{"formula": "Si: silicon with 3 Si added, in charge state +2, structure 4171a9", "xc": "PBEsol", "energy from the start [eV]": -0.75}